Task: estimate the vdW-DF-cx result for a nanosheet of SiSe (Cmc21) (2L).
Answer: hole mass (harmonic mean over directions) 2.519 m_e